Relaxed structures from a DFT study of an ordered monolayer of the amine C18H39N (R-NH2 → RNH2*, R = octadecyl) on bare Pt(111)

They can include metastable forms, forms that only their symmetry keeps from distorting, and reference structures, such as a clean host or a free molecule. Many lattices were held, and may come from another functional. Learned potentials proposed many of the starting structures, and made any amorphous part.

A slab (18 C, 39 H, 1 N and 12 Pt atoms), relaxed in rev-vdW-DF2 with the first 6 atoms held:
70
Lattice="-4.1634 2.4037 0 0 -4.8075 0 0 0 54" pbc="T T F"
Pt 0 -3.205 1
Pt -1.388 -0.801 1
Pt -2.776 1.603 1
Pt -2.776 -1.603 3.266
Pt 0 -1.603 3.266
Pt -1.388 0.801 3.266
Pt -4.145 -2.405 5.544
Pt -2.762 0.009 5.547
Pt -1.385 -2.41 5.567
Pt -1.338 -0.786 7.85
Pt -2.708 -3.196 7.904
Pt -4.108 -0.794 7.854
N -2.957 1.578 10.064
H -3.9 1.993 10.113
H -3.03 0.576 10.284
H -1.799 -1.542 10.396
H -1.035 -3.065 10.861
C -1.99 -2.509 10.907
C -2.46 -2.285 12.341
H -3.446 -1.779 12.321
H -1.295 -0.486 12.577
H -2.62 -3.252 12.856
C -1.475 -1.428 13.132
H -0.493 -1.94 13.177
C -1.944 -1.094 14.547
H -2.932 -0.595 14.495
H -0.795 -4.082 14.726
H -2.11 -2.03 15.115
C -0.972 -0.199 15.31
H -4.151 1.7 15.378
H -2.441 0.666 16.641
C -1.451 0.174 16.711
H -0.313 -2.803 16.853
H -1.616 -0.747 17.304
C -0.486 -3.716 17.456
H -3.662 -1.809 17.537
C -0.969 -3.319 18.85
H -1.957 -2.825 18.769
H -3.996 0.918 18.977
H -1.138 0.578 19.456
C -0.004 -2.394 19.586
H -3.18 -0.486 19.669
H -1.472 -1.492 20.895
C -0.486 -1.989 20.977
H -3.51 -2.561 21.103
H -0.658 -2.897 21.587
C -3.681 1.337 21.71
H -2.695 0.84 21.79
H -0.981 -0.166 23.027
C -4.158 1.739 23.105
H -3.017 -1.238 23.237
H -0.167 -1.575 23.71
C -3.187 -2.151 23.84
H -2.2 -2.65 23.913
H -0.48 -3.662 25.168
C -3.658 -1.759 25.239
H -2.52 0.073 25.381
H -3.829 2.134 25.838
H -1.694 -1.345 26.031
C -2.681 -0.848 25.975
H -4.119 0.033 27.335
C -3.134 -0.47 27.385
H -1.992 -3.452 27.53
H -3.296 -1.39 27.978
C -2.144 0.431 28.117
H -1.16 -0.069 28.151
C -2.585 0.787 29.536
H -3.558 1.308 29.533
H -1.856 -3.363 30.036
H -2.699 -0.12 30.154

A slab (18 C, 39 H, 1 N and 12 Pt atoms), relaxed in rev-vdW-DF2 with the first 6 atoms held:
70
Lattice="-4.1634 2.4037 0 0 -4.8075 0 0 0 54" pbc="T T F"
Pt 0 -3.205 1
Pt -1.388 -0.801 1
Pt -2.776 1.603 1
Pt -2.776 -1.603 3.266
Pt 0 -1.603 3.266
Pt -1.388 0.801 3.266
Pt -4.157 -2.38 5.544
Pt -1.375 -2.391 5.549
Pt -2.781 0.011 5.566
Pt -1.356 -0.755 7.849
Pt -2.749 -3.149 7.854
Pt -4.131 -0.738 7.902
H -0.231 -4.351 10.119
N -0.118 -3.328 10.056
H -1.021 -2.887 10.275
H -2.239 -0.765 10.386
H -3.173 0.664 10.836
C -3.171 -0.44 10.892
H -3.278 -2.055 12.316
C -3.219 -0.948 12.329
H -1.079 -0.833 12.568
H -4.138 -0.596 12.837
C -1.987 -0.522 13.122
H -1.945 0.584 13.171
H -1.993 -2.204 14.479
C -1.934 -1.1 14.534
H -3.947 1.391 14.712
H -2.828 -0.778 15.102
C -0.673 -0.705 15.296
H -0.618 -4.408 15.366
H -0.66 -2.413 16.623
C -0.59 -1.309 16.695
H -2.599 1.159 16.839
H -1.47 -0.992 17.288
C -3.477 1.468 17.44
H -3.41 -2.237 17.521
H -3.441 -0.254 18.748
C -3.381 0.849 18.832
H -1.225 -3.882 18.982
H -0.099 -1.253 19.43
C -2.107 -3.58 19.579
H -2.049 -2.477 19.664
H -2.071 -0.497 20.885
C -2.014 0.605 20.97
H -4.023 -1.718 21.122
H -2.898 0.905 21.566
C -0.742 -3.824 21.721
H -0.685 -2.721 21.81
H -0.708 -0.745 23.023
C -0.647 0.358 23.111
H -2.655 -1.973 23.26
H -1.527 0.659 23.71
C -3.536 -1.67 23.859
H -3.475 -0.567 23.943
H -3.498 1.415 25.169
C -3.442 -2.289 25.252
H -1.288 -2.219 25.411
H -0.162 -4.392 25.846
C -2.17 -1.905 26.001
H -2.108 -0.801 26.068
H -2.145 1.203 27.344
C -2.081 -2.5 27.405
H -4.092 -0.034 27.564
H -2.96 -2.181 27.996
C -0.808 -2.108 28.149
H -0.744 -1.005 28.191
H -0.78 -3.782 29.552
C -0.735 -2.679 29.563
H -3.965 0.016 30.073
H -1.578 -2.322 30.178

A slab (18 C, 39 H, 1 N and 12 Pt atoms), relaxed in rev-vdW-DF2 with the first 6 atoms held:
70
Lattice="-4.1634 2.4037 0 0 -4.8075 0 0 0 54" pbc="T T F"
Pt 0 -3.205 1
Pt -1.388 -0.801 1
Pt -2.776 1.603 1
Pt -2.776 -1.603 3.266
Pt 0 -1.603 3.266
Pt -1.388 0.801 3.266
Pt -1.405 -2.425 5.545
Pt -2.792 -0.006 5.557
Pt -0.006 -0.025 5.554
Pt -1.436 -0.857 7.848
Pt -0.04 -3.267 7.855
Pt -2.822 1.528 7.903
N -2.682 -3.094 10.065
H -2.565 -2.072 10.126
H -1.781 -3.539 10.287
H -0.562 -0.864 10.38
H -3.781 0.126 10.858
C -3.794 1.231 10.9
H -3.715 -1.946 12.308
C -3.768 1.754 12.332
H -1.746 -0.766 12.546
H -2.854 1.413 12.856
C -0.845 -1.073 13.113
H -0.888 -2.178 13.169
H -0.855 -4.189 14.458
C -0.918 -0.486 14.521
H -3.07 -0.565 14.674
H -0.033 -0.805 15.104
H -2.249 -1.975 15.348
C -2.189 -0.872 15.271
H -2.221 0.845 16.586
C -2.287 -0.258 16.666
H -0.278 -2.732 16.796
H -1.411 -0.567 17.268
C -3.567 -0.632 17.404
H -3.631 -1.735 17.488
H -3.608 1.092 18.71
C -3.675 -0.011 18.794
H -1.668 -2.482 18.918
H -2.803 -0.317 19.403
C -0.796 -2.785 19.529
H -0.86 -3.887 19.617
H -0.84 -1.056 20.828
C -0.904 -2.158 20.917
H -3.06 -2.227 21.048
H -0.031 -2.459 21.526
C -2.186 -2.528 21.656
H -2.249 1.177 21.746
C -2.289 -1.899 23.044
H -2.224 -0.797 22.955
H -0.282 -4.367 23.188
H -1.414 -2.202 23.65
C -3.568 -2.269 23.79
H -3.633 1.436 23.875
H -3.601 -0.546 25.099
C -3.664 -1.648 25.182
H -1.656 0.69 25.332
H -2.785 -1.953 25.781
C -0.777 0.377 25.928
H -0.841 -0.727 25.996
C -0.875 -3.834 27.331
H -0.818 -2.73 27.27
H -3.027 0.899 27.477
H -4.161 -1.744 27.928
H -2.208 -0.528 28.112
C -2.151 0.575 28.067
H -2.21 -2.557 29.466
C -2.238 1.148 29.481
H -3.169 0.843 29.985
H -1.392 -4.002 30.1

A slab (36 C, 78 H, 2 N and 28 Pt atoms), relaxed in rev-vdW-DF2 with the first 14 atoms held:
144
Lattice="-9.7146 -2.4037 0 0 -4.8075 0 0 0 54" pbc="T T F"
Pt -6.939 -5.609 1
Pt -4.163 -5.609 1
Pt -8.327 -3.205 1
Pt -5.551 -3.205 1
Pt -2.776 -3.205 1
Pt 0 -3.205 1
Pt -1.388 -0.801 1
Pt -8.327 -6.41 3.266
Pt -6.939 -4.006 3.266
Pt -4.163 -4.006 3.266
Pt -1.388 -4.006 3.266
Pt -5.551 -1.603 3.266
Pt -2.776 -1.603 3.266
Pt 0 -1.603 3.266
Pt -8.345 -4.793 5.536
Pt -0.017 -4.786 5.548
Pt -6.948 -2.388 5.528
Pt -5.545 -4.795 5.563
Pt -2.798 -4.789 5.555
Pt -4.173 -2.377 5.567
Pt -1.394 -2.393 5.562
Pt -6.985 -5.575 7.841
Pt -8.341 -3.164 7.835
Pt -1.441 -0.755 7.845
Pt -4.228 -5.579 7.939
Pt -5.609 -3.166 7.861
Pt -2.82 -3.173 7.875
Pt -0.041 -3.149 7.883
N -9.674 -5.704 10.021
N -4.045 -5.631 10.122
H -8.751 -6.129 10.189
H -3.138 -5.151 10.194
H -0.683 -4.011 10.186
H -3.899 -1.82 10.33
H -5.548 -4.205 10.368
H -1.064 -1.583 10.415
H -9.026 -3.824 10.624
H -6.291 -1.956 10.683
C -0.169 -2.085 10.831
C -5.081 -4.998 10.98
C -6.137 -5.994 11.467
H -7.099 -5.454 11.547
H -4.587 -4.523 11.851
H -1.56 -4.154 12.03
C -0.322 -2.384 12.317
H -2.468 -2.69 12.436
H -9.122 -5.289 12.685
H -7.02 -3.621 12.677
C -1.536 -3.245 12.666
H -4.871 -2.376 12.79
C -5.828 -1.816 12.832
H -0.38 -1.426 12.868
H -7.911 -2.213 13.25
C -6.94 -2.739 13.34
H -5.668 -5.813 13.57
H -2.681 -0.682 13.831
C -1.525 -3.683 14.127
H -0.563 -4.192 14.337
H -3.639 -4.097 14.35
C -2.671 -4.613 14.51
H -7.923 -5.019 14.648
C -6.765 -3.196 14.793
H -1.535 -2.791 14.783
H -5.794 -3.718 14.905
H -8.865 -3.604 15.126
C -7.891 -4.111 15.282
H -6.702 -2.305 15.45
H -3.721 -2.099 15.706
C -2.573 -5.086 15.957
H -1.598 -0.784 16.108
H -4.673 -5.519 16.239
C -3.698 -1.219 16.379
H -8.935 -6.353 16.544
H -2.557 -4.208 16.631
C -7.78 -4.532 16.75
H -6.81 -5.04 16.916
H -0.173 -2.544 17.029
C -8.917 -5.457 17.195
H -7.76 -3.632 17.394
H -4.725 -3.5 17.608
C -3.569 -1.682 17.828
H -2.593 -2.189 17.963
H -5.667 -2.105 18.139
C -4.692 -2.615 18.273
H -0.267 -0.505 18.427
H -3.539 -5.606 18.494
C -8.825 -5.897 18.658
H -7.856 -6.406 18.828
H -1.22 -3.912 18.925
C -0.249 -4.423 19.087
H -8.812 -5.005 19.313
H -5.71 -4.89 19.51
C -4.556 -3.071 19.724
H -3.58 -3.579 19.858
H -6.654 -3.493 20.033
C -5.679 -4.003 20.173
H -1.31 -1.888 20.322
H -4.523 -2.185 20.388
C -0.154 -0.067 20.546
H -8.897 -2.98 20.709
H -2.261 -5.295 20.826
C -1.289 -0.997 20.98
H -0.136 -3.985 21.205
H -6.702 -6.278 21.399
C -5.552 -4.458 21.626
H -4.577 -4.967 21.767
H -7.654 -4.88 21.903
C -6.682 -5.39 22.061
H -2.331 -3.266 22.246
H -5.525 -3.573 22.29
C -1.175 -1.441 22.439
H -0.201 -1.945 22.592
H -3.276 -1.865 22.76
C -2.3 -2.371 22.898
H -1.151 -0.547 23.092
H -7.724 -2.859 23.264
C -6.586 -5.845 23.517
H -8.694 -6.266 23.716
H -5.617 -1.549 23.681
C -7.73 -1.966 23.919
H -6.574 -4.959 24.18
H -3.328 -4.623 24.195
C -2.157 -2.806 24.358
H -1.181 -3.312 24.492
H -4.25 -3.217 24.732
C -3.274 -3.729 24.846
H -2.117 -1.909 25.004
H -8.829 -4.229 25.093
C -7.7 -2.41 25.382
H -0.099 -0.416 25.478
H -6.742 -2.925 25.595
C -8.868 -3.331 25.737
H -7.718 -6.328 26.04
H -4.341 -1.154 26.166
C -3.101 -4.169 26.301
H -2.137 -4.702 26.407
C -4.239 -5.062 26.796
H -5.204 -4.528 26.766
H -3.021 -3.274 26.946
C -8.903 -3.747 27.206
H -0.036 -2.016 27.415
H -7.978 -4.274 27.495
H -4.072 -5.393 27.833
H -9.003 -2.869 27.865

A slab (36 C, 78 H, 2 N and 28 Pt atoms), relaxed in rev-vdW-DF2 with the first 14 atoms held:
144
Lattice="-9.7146 -2.4037 0 0 -4.8075 0 0 0 54" pbc="T T F"
Pt -6.939 -5.609 1
Pt -4.163 -5.609 1
Pt -8.327 -3.205 1
Pt -5.551 -3.205 1
Pt -2.776 -3.205 1
Pt 0 -3.205 1
Pt -1.388 -0.801 1
Pt -8.327 -6.41 3.266
Pt -6.939 -4.006 3.266
Pt -4.163 -4.006 3.266
Pt -1.388 -4.006 3.266
Pt -5.551 -1.603 3.266
Pt -2.776 -1.603 3.266
Pt 0 -1.603 3.266
Pt -8.345 -4.796 5.516
Pt -0.03 -4.784 5.523
Pt -6.932 -2.395 5.535
Pt -5.555 -4.787 5.561
Pt -2.779 -4.798 5.593
Pt -4.184 -2.393 5.566
Pt -1.42 -2.373 5.567
Pt -7.008 -5.573 7.829
Pt -8.378 -3.166 7.783
Pt -0.035 -3.16 7.833
Pt -4.216 -5.571 7.887
Pt -5.616 -3.153 7.916
Pt -2.831 -3.16 7.892
Pt -1.449 -0.759 7.942
H -0.042 -0.24 9.99
H -4.986 -4.157 10.133
H -7.559 -4.097 10.107
N -5.609 -3.336 10.082
N -0.974 -0.673 10.084
H -2.301 -3.903 10.373
H -5.101 -2.517 10.432
H -0.84 -1.648 10.383
C -6.878 -3.583 10.812
H -3.209 -1.555 10.838
C -1.858 -4.711 10.989
H -7.329 -2.602 11.044
C -2.934 -0.795 11.598
H -6.14 -5.363 11.749
H -3.845 -5.005 11.775
H -1.254 -4.243 11.794
H -8.633 -5.38 11.95
C -6.685 -4.445 12.053
C -8.002 -4.867 12.706
H -6.047 -3.934 12.799
H -3.79 -3.196 12.831
H -1.604 -2.036 12.808
C -2.533 -1.443 12.926
H -8.57 -3.971 13.026
C -3.643 -2.324 13.496
H -4.597 -1.761 13.469
H -7.199 -1.871 13.565
H -2.292 -0.641 13.653
H -9.699 -6.778 13.883
C -7.77 -5.79 13.903
C -9.043 -6.255 14.607
H -7.119 -5.276 14.636
H -4.595 -4.607 14.791
C -3.401 -2.809 14.926
H -9.617 -5.373 14.956
H -2.437 -3.351 14.982
H -5.495 -3.18 15.319
C -4.528 -3.709 15.435
H -8.186 -3.253 15.436
H -3.299 -1.932 15.595
C -8.754 -2.371 15.792
H -0.967 -0.955 15.817
H -8.085 -6.658 16.504
C -0.293 -0.438 16.529
H -5.551 -5.951 16.715
H -0.856 -4.364 16.894
C -4.37 -4.146 16.891
H -3.402 -4.669 17.019
H -6.473 -4.531 17.226
H -9.148 -4.656 17.34
C -5.505 -5.054 17.365
H -4.321 -3.25 17.541
C -9.704 -3.77 17.705
H -1.924 -2.337 17.746
H -9.023 -3.257 18.412
C -1.241 -1.826 18.453
H -6.547 -2.493 18.633
C -5.372 -5.492 18.822
H -1.793 -0.939 18.82
H -4.403 -1.203 18.964
H -7.476 -5.885 19.149
C -6.507 -6.406 19.286
H -0.39 -3.645 19.265
H -5.335 -4.596 19.473
C -0.943 -2.756 19.629
H -2.88 -3.721 19.663
H -0.261 -2.246 20.338
C -2.2 -3.21 20.372
H -7.539 -3.854 20.561
H -2.752 -2.319 20.732
C -6.37 -2.04 20.743
H -5.399 -2.555 20.88
H -8.471 -2.441 21.079
H -1.357 -5.026 21.198
C -7.5 -2.958 21.212
H -6.333 -5.952 21.395
H -3.85 -5.1 21.574
C -1.912 -4.135 21.554
C -3.175 -4.587 22.287
H -1.237 -3.623 22.267
H -8.525 -5.208 22.495
H -3.731 -3.695 22.64
C -7.353 -3.396 22.669
H -6.379 -3.909 22.801
H -9.45 -3.797 23.027
C -8.477 -4.315 23.149
H -2.338 -1.592 23.126
H -7.312 -2.499 23.318
C -2.896 -5.508 23.475
H -4.831 -1.669 23.483
H -2.227 -4.992 24.19
C -4.166 -1.148 24.2
H -9.508 -6.561 24.435
H -4.726 -5.062 24.538
C -8.319 -4.759 24.603
H -7.351 -5.283 24.723
H -0.703 -2.736 24.962
C -9.451 -5.666 25.086
H -3.336 -2.953 25.061
H -8.263 -3.866 25.256
H -5.825 -3.04 25.389
C -3.9 -2.061 25.397
C -5.176 -2.509 26.11
H -3.24 -1.54 26.118
H -5.745 -1.616 26.431
H -0.845 -0.676 26.389
C -9.302 -6.111 26.542
H -8.35 -6.662 26.66
H -1.707 -4.029 26.942
C -0.753 -4.578 27.012
H -4.342 -4.307 27.024
H -9.219 -5.218 27.189
C -4.905 -3.405 27.318
H -5.839 -3.736 27.799
H -0.63 -4.902 28.058
H -4.306 -2.875 28.077

A slab (36 C, 78 H, 2 N and 28 Pt atoms), relaxed in rev-vdW-DF2 with the first 14 atoms held:
144
Lattice="-9.7146 -2.4037 0 0 -4.8075 0 0 0 54" pbc="T T F"
Pt -6.939 -5.609 1
Pt -4.163 -5.609 1
Pt -8.327 -3.205 1
Pt -5.551 -3.205 1
Pt -2.776 -3.205 1
Pt 0 -3.205 1
Pt -1.388 -0.801 1
Pt -8.327 -6.41 3.266
Pt -6.939 -4.006 3.266
Pt -4.163 -4.006 3.266
Pt -1.388 -4.006 3.266
Pt -5.551 -1.603 3.266
Pt -2.776 -1.603 3.266
Pt 0 -1.603 3.266
Pt -8.33 -4.813 5.526
Pt -5.529 -4.806 5.532
Pt -6.922 -2.406 5.518
Pt -2.778 -4.817 5.585
Pt -0.002 -4.798 5.569
Pt -4.139 -2.393 5.57
Pt -1.373 -2.41 5.566
Pt -6.917 -5.617 7.806
Pt -8.281 -3.223 7.816
Pt -5.541 -3.208 7.836
Pt -9.692 -5.641 7.913
Pt -4.117 -5.612 7.933
Pt -2.746 -3.21 7.894
Pt -1.357 -0.818 7.889
H -5.528 -5.26 9.976
N -4.552 -5.585 10.071
N -9.57 -5.479 10.073
H -9.168 -4.532 10.128
H -8.056 -2.129 10.139
H -4.582 -1.769 10.339
H -0.833 -3.032 10.382
H -3.316 -3.937 10.463
C -8.761 -6.455 10.845
C -3.788 -4.761 11.036
H -1.991 -1.123 11.022
H -9.442 -2.433 11.216
H -7.381 -4.972 11.557
H -4.491 -4.316 11.77
C -2.737 -0.777 11.766
C -7.987 -5.8 11.982
H -6.381 -2.441 11.969
H -3.217 -1.684 12.189
H -1.486 -3.959 12.489
H -8.681 -5.337 12.71
C -7.066 -1.975 12.706
C -2.059 -4.814 12.901
H -7.665 -2.803 13.131
H -0.384 -1.36 13.083
H -5.654 -5.292 13.388
H -2.833 -4.366 13.556
C -1.138 -0.889 13.744
C -6.261 -6.112 13.818
H -4.642 -2.742 13.891
H -1.729 -1.726 14.168
H -9.525 -6.542 14.456
H -6.96 -5.625 14.528
C -5.35 -2.255 14.592
C -0.42 -0.153 14.876
H -8.518 -3.985 15.047
H -5.954 -3.073 15.031
H -3.939 -5.559 15.252
H -1.169 -4.476 15.534
C -9.243 -3.476 15.714
C -4.565 -1.55 15.698
H -2.967 -3 15.857
H -0.145 -1.877 16.159
H -5.276 -5.838 16.372
H -7.854 -1.95 16.376
C -3.685 -2.484 16.525
C -8.478 -2.75 16.821
H -6.882 -4.203 16.992
H -4.311 -3.283 16.97
H -2.286 -0.969 17.183
H -9.198 -7.041 17.487
C -2.919 -1.76 17.631
C -7.595 -3.677 17.658
H -1.331 -3.218 17.825
H -8.221 -4.468 18.115
H -6.187 -2.16 18.298
H -3.639 -1.232 18.287
C -2.05 -2.686 18.481
C -6.819 -2.946 18.755
H -5.227 -4.401 18.95
H -2.683 -3.474 18.934
H -0.653 -1.162 19.124
H -7.533 -2.413 19.413
C -5.944 -3.868 19.606
C -1.283 -1.952 19.58
H -9.406 -5.809 19.777
H -6.574 -4.655 20.065
H -4.545 -2.341 20.242
H -2.002 -1.421 20.234
C -0.409 -2.87 20.432
C -5.174 -3.129 20.701
H -3.579 -4.579 20.905
H -1.038 -3.656 20.894
H -8.726 -3.743 21.061
H -5.893 -2.596 21.355
C -9.353 -4.532 21.524
C -4.299 -4.044 21.557
H -7.75 -5.971 21.727
H -4.928 -4.83 22.019
H -2.908 -2.509 22.189
H -0.357 -1.595 22.178
C -8.474 -5.444 22.38
C -3.533 -3.299 22.65
H -9.099 -6.236 22.836
H -1.928 -4.737 22.861
H -7.097 -3.9 23.021
H -4.254 -2.768 23.303
C -7.716 -4.698 23.477
C -2.653 -4.206 23.51
H -6.094 -6.116 23.676
H -3.278 -4.995 23.972
H -8.443 -4.178 24.132
H -1.269 -2.664 24.143
C -6.828 -5.605 24.33
C -1.896 -3.453 24.604
H -7.445 -6.409 24.776
H -0.28 -4.875 24.835
H -5.481 -4.043 24.99
H -2.622 -2.919 25.248
C -6.085 -4.858 25.438
C -1.02 -4.354 25.475
H -4.451 -1.453 25.617
H -1.644 -5.15 25.926
H -9.381 -5.204 26.127
H -6.82 -4.36 26.1
C -5.178 -5.755 26.281
C -0.285 -3.596 26.581
H -5.782 -1.753 26.737
H -8.371 -2.622 26.836
H -3.808 -4.188 26.938
H -1.027 -3.077 27.218
C -9.125 -6.905 27.448
C -4.43 -4.988 27.372
H -3.77 -5.649 27.956
H -0.016 -0.462 27.956
H -5.135 -4.514 28.075
H -8.589 -6.332 28.221

A slab (18 C, 39 H, 1 N and 16 Pt atoms), relaxed in rev-vdW-DF2 with the first 8 atoms held:
74
Lattice="-5.5512 0 0 0 -4.8075 0 0 0 54" pbc="T T F"
Pt -2.776 -3.205 1
Pt 0 -3.205 1
Pt -4.163 -0.801 1
Pt -1.388 -0.801 1
Pt -4.163 -4.006 3.266
Pt -1.388 -4.006 3.266
Pt -2.776 -1.603 3.266
Pt 0 -1.603 3.266
Pt -1.368 -2.457 5.544
Pt -2.759 -0.056 5.53
Pt -4.155 -2.46 5.552
Pt -5.532 -0.031 5.602
Pt -2.732 -3.34 7.856
Pt -4.099 -0.945 7.862
Pt -1.369 -0.934 7.855
Pt -5.499 -3.374 7.95
N -0.106 -3.018 10.068
H -1.015 -2.529 10.066
H -4.924 -2.319 10.245
H -3.776 -0.252 10.491
H -0.7 -0.123 10.662
C -0.081 -4.109 11.066
C -4.22 -4.576 11.388
H -3.582 -3.693 11.6
H -0.567 -3.747 11.995
H -2.321 -1.689 12.184
H -4.836 -1.593 12.397
C -4.207 -0.703 12.599
C -2.811 -1.157 13.025
H -2.183 -0.266 13.225
H -4.692 -0.195 13.458
H -0.896 -2.97 13.963
H -3.427 -2.961 14.053
C -2.835 -2.05 14.266
C -1.449 -2.452 14.771
H -0.861 -1.541 14.999
H -3.378 -1.524 15.077
H -5.127 -4.303 15.682
H -2.097 -4.254 15.783
C -1.493 -3.352 16.006
C -0.109 -3.777 16.499
H -5.055 -2.877 16.721
H -2.029 -2.828 16.822
H -3.797 -0.838 17.393
H -0.767 -0.766 17.514
C -0.152 -4.678 17.733
C -4.32 -0.309 18.215
H -3.706 -4.221 18.434
H -0.676 -4.149 18.554
H -2.46 -2.183 19.105
H -4.982 -2.104 19.231
C -4.364 -1.211 19.448
C -2.981 -1.654 19.928
H -2.364 -0.761 20.148
H -4.884 -0.681 20.27
H -1.125 -3.537 20.821
H -3.646 -3.449 20.94
C -3.026 -2.557 21.16
C -1.645 -3.004 21.642
H -1.026 -2.113 21.861
H -3.547 -2.027 21.982
H -5.352 -0.09 22.545
H -2.322 -4.793 22.656
C -1.698 -3.905 22.876
C -0.321 -4.358 23.362
H -5.249 -3.47 23.581
H -2.217 -3.371 23.696
H -4 -1.428 24.311
H -0.989 -1.341 24.376
C -0.378 -0.446 24.601
C -4.547 -0.875 25.093
H -3.934 -4.806 25.364
H -0.91 -4.718 25.41
H -4.614 -1.525 25.979

A slab (18 C, 39 H, 1 N and 16 Pt atoms), relaxed in rev-vdW-DF2 with the first 8 atoms held:
74
Lattice="2.7756 4.8075 0 -2.7756 4.8075 0 0 0 54" pbc="T T F"
Pt 0 1.603 1
Pt -1.388 4.006 1
Pt 1.388 4.006 1
Pt 0 6.41 1
Pt 0 3.205 3.266
Pt -1.388 5.609 3.266
Pt 1.388 5.609 3.266
Pt 0 8.012 3.266
Pt -1.356 7.219 5.546
Pt -1.374 2.402 5.571
Pt -2.74 4.814 5.559
Pt 0.032 4.819 5.554
Pt 0.085 1.623 7.853
Pt -1.306 4.034 7.874
Pt 1.468 4.029 7.866
Pt 0.109 6.436 7.933
N -0.226 6.45 10.065
H -1.066 7.048 10.075
H -0.526 5.489 10.274
H -1.445 2.963 10.524
H 2.331 5.499 10.551
C 0.795 6.938 11.019
C 1.77 5.85 11.442
H 1.203 4.976 11.823
H 0.28 7.342 11.913
H 0.542 2.391 12.136
H -1.276 4.868 12.315
C -0.064 1.552 12.535
C -1.914 5.291 13.116
H -0.663 1.987 13.36
H -2.526 4.445 13.487
H -0.44 6.675 13.895
H 0.55 4.353 14.025
C -1.035 5.811 14.254
C -0.09 4.759 14.833
H -1.681 6.209 15.061
H -0.683 3.9 15.208
H 1.381 6.155 15.585
H -0.386 8.654 15.734
C 0.793 5.294 15.96
C 1.746 4.249 16.541
H 0.153 5.697 16.769
H 1.158 3.386 16.915
H 0.434 0.846 17.297
H -1.327 3.346 17.451
C 2.623 4.789 17.67
C -1.973 3.748 18.256
H 1.979 5.19 18.476
H 0.217 7.693 18.631
H -0.516 5.161 19.011
H 0.512 2.86 19.167
C -1.098 4.294 19.385
C -0.139 3.258 19.971
H -1.745 4.692 20.19
H -0.721 2.391 20.343
H 1.307 4.678 20.732
H -0.423 7.196 20.893
C 0.729 3.808 21.103
C -1.083 7.585 21.693
H 0.076 4.202 21.906
H -1.66 6.712 22.057
H 0.34 9.018 22.47
H 1.407 6.736 22.624
C -0.229 8.139 22.834
C 0.743 7.118 23.424
H 1.884 3.714 23.635
H 0.176 6.239 23.79
H -0.618 3.75 24.2
H 0.475 1.459 24.36
C -1.18 2.868 24.565
C -0.206 1.839 25.139
H -1.843 3.243 25.366
H 2.028 5.779 25.553
H 0.411 2.264 25.946

A slab (18 C, 39 H, 1 N and 16 Pt atoms), relaxed in rev-vdW-DF2 with the first 8 atoms held:
74
Lattice="-5.5512 0 0 0 -4.8075 0 0 0 54" pbc="T T F"
Pt -2.776 -3.205 1
Pt 0 -3.205 1
Pt -4.163 -0.801 1
Pt -1.388 -0.801 1
Pt -4.163 -4.006 3.266
Pt -1.388 -4.006 3.266
Pt -2.776 -1.603 3.266
Pt 0 -1.603 3.266
Pt -4.167 -2.461 5.532
Pt -0.008 -0.053 5.547
Pt -1.393 -2.434 5.599
Pt -2.772 -0.055 5.55
Pt -5.538 -3.336 7.858
Pt -2.806 -3.346 7.861
Pt -1.405 -0.966 7.947
Pt -4.173 -0.934 7.855
N -1.264 -0.621 10.069
H -0.365 -0.114 10.076
H -2.012 -4.743 10.244
H -3.126 -2.679 10.491
H -0.65 -2.529 10.665
C -1.278 -1.712 11.067
C -2.686 -2.193 11.388
H -3.331 -1.316 11.601
H -0.796 -1.342 11.994
H -4.57 -4.127 12.18
H -2.054 -4.013 12.395
C -2.69 -3.129 12.598
C -4.083 -3.595 13.023
H -4.717 -2.71 13.229
H -2.21 -2.618 13.457
H -0.431 -0.618 13.946
H -3.449 -0.592 14.04
C -4.051 -4.496 14.259
C -5.432 -0.107 14.761
H -0.476 -4.012 15.002
H -3.513 -3.97 15.074
H -1.739 -1.984 15.644
H -4.769 -1.919 15.744
C -5.379 -1.026 15.981
C -1.207 -1.469 16.469
H -1.819 -0.578 16.71
H -4.846 -0.51 16.805
H -3.049 -3.378 17.336
H -0.53 -3.278 17.45
C -1.153 -2.393 17.686
C -2.53 -2.853 18.164
H -3.155 -1.968 18.394
H -0.632 -1.873 18.515
H -4.37 -4.758 19.04
H -1.849 -4.652 19.157
C -2.475 -3.768 19.387
C -3.852 -4.229 19.865
H -4.478 -3.344 20.093
H -1.957 -3.241 20.213
H -0.136 -1.33 20.757
H -3.168 -1.217 20.865
C -3.794 -0.332 21.092
C -5.17 -0.791 21.576
H -0.246 -4.712 21.794
H -3.275 -4.609 21.915
H -1.446 -2.702 22.49
H -4.483 -2.574 22.596
C -5.111 -1.688 22.813
C -0.934 -2.146 23.302
H -1.567 -1.26 23.503
H -4.595 -1.148 23.631
H -2.783 -4.041 24.258
H -0.246 -3.907 24.351
C -0.876 -3.021 24.554
C -2.256 -3.466 25.038
H -2.888 -2.597 25.287
H -0.363 -2.464 25.36
H -2.188 -4.101 25.934
